DFT results

r2SCAN+rVV10 predicts that C₈H₇Co₂O₆P in Cc, no. 9 has an in-plane electron mass of 35 m_0, a DOS effective mass m_d* of the conduction band of 15 m_0, a N_C (300 K) of 1.4e+21 cm^-3, a separation between the lowest conduction band and the next one of the same spin of 0.00 eV, a spin splitting between the conduction band edges of 0.26 eV and a hole effective mass m_h* of 8.3 m_0. r2SCAN+rVV10 predicts that InCrSe3 in P21/m has an in-plane electron mass of 0.74 m_0, a DOS effective mass m_d* of the conduction band of 1.6 m_0, a N_C (300 K) of 5.1e+19 cm^-3, a separation between the lowest conduction band and the next one of the same spin of 0.00 eV, a hole effective mass m_h* of 0.70 m_0 and a hole effective mass parallel to the layers of 1.9 m_0. r2SCAN+rVV10 predicts that C14H10N2O5Zn in P2/c has an in-plane electron mass of 7.0 m_0, a DOS effective mass m_d* of the conduction band of 3.2 m_0, a N_C (300 K) of 1.4e+20 cm^-3, an energy difference between the first and second conduction bands of 0.21 eV, a hole effective mass m_h* of 45 m_0 and a hole effective mass parallel to the layers of 47 m_0. r2SCAN+rVV10 gives GdRhBr₆ in C2, no. 5 an in-plane electron mass of 3.4 m_0, a DOS effective mass m_d* of the conduction band of 3.3 m_0, a N_C (300 K) of 1.5e+20 cm^-3, a separation between the lowest conduction band and the next one of the same spin of 0.14 eV, a spin splitting between the conduction band edges of 0.02 eV and a hole effective mass m_h* of 2.4 m_0. r2SCAN+rVV10 predicts that Ti2TeS6 in C2/m has an in-plane electron mass of 0.64 m_0, a DOS effective mass m_d* of the conduction band of 1.7 m_0, a N_C (300 K) of 5.5e+19 cm^-3, an energy difference between the first and second conduction bands of 0.25 eV, a hole effective mass m_h* of 0.67 m_0 and a hole effective mass parallel to the layers of 0.51 m_0. r2SCAN+rVV10 gives In(NH3)F3 in Aem2 an in-plane electron mass of 0.54 m_0, a DOS effective mass m_d* of the conduction band of 0.53 m_0, a N_C (300 K) of 9.7e+18 cm^-3, an energy difference between the first and second conduction bands of 3.95 eV, a hole effective mass m_h* of 6.2 m_0 and a hole effective mass parallel to the layers of 4.6 m_0. r2SCAN+rVV10 predicts that TaOF₃ in Cmcm, no. 63 has an in-plane electron mass of 0.44 m_0, a DOS effective mass m_d* of the conduction band of 1.9 m_0, a N_C (300 K) of 6.7e+19 cm^-3, an energy difference between the first and second conduction bands of 1.22 eV, a hole effective mass m_h* of 1.4 m_0 and a hole effective mass parallel to the layers of 0.96 m_0. r2SCAN+rVV10 predicts that BeBrF in P2₁/c, no. 14 has an in-plane electron mass of 0.42 m_0, a DOS effective mass m_d* of the conduction band of 0.43 m_0, a N_C (300 K) of 7e+18 cm^-3, an energy difference between the first and second conduction bands of 0.85 eV, a hole effective mass m_h* of 3.3 m_0 and a hole effective mass parallel to the layers of 2.2 m_0. r2SCAN+rVV10 predicts that LaTbNBr₃ in C2/m, no. 12 has an in-plane electron mass of 1.7 m_0, a DOS effective mass m_d* of the conduction band of 1.6 m_0, a N_C (300 K) of 5.1e+19 cm^-3, an energy difference between the first and second conduction bands of 1.24 eV, a hole effective mass m_h* of 2.4 m_0 and a hole effective mass parallel to the layers of 1.6 m_0. r2SCAN+rVV10 predicts that SnH5C2PO3 in Cc has an in-plane electron mass of 0.91 m_0, a DOS effective mass m_d* of the conduction band of 2.5 m_0, a N_C (300 K) of 1e+20 cm^-3, an energy difference between the first and second conduction bands of 0.71 eV, a hole effective mass m_h* of 4.6 m_0 and a hole effective mass parallel to the layers of 3.4 m_0. r2SCAN+U+rVV10 gives MnRe₂O₈ in C2/m, no. 12 an in-plane electron mass of 2.2 m_0, a DOS effective mass m_d* of the conduction band of 3.4 m_0, a N_C (300 K) of 1.6e+20 cm^-3, a separation between the lowest conduction band and the next one of the same spin of 0.04 eV, a hole effective mass m_h* of 4.9 m_0 and a hole effective mass parallel to the layers of 3.6 m_0. r2SCAN+rVV10 predicts that ZrGeF6 in Cmme has an in-plane electron mass of 5.4 m_0, a DOS effective mass m_d* of the conduction band of 6.9 m_0, a N_C (300 K) of 4.5e+20 cm^-3, an energy difference between the first and second conduction bands of 0.15 eV, a hole effective mass m_h* of 1.8 m_0 and a hole effective mass parallel to the layers of 2.0 m_0.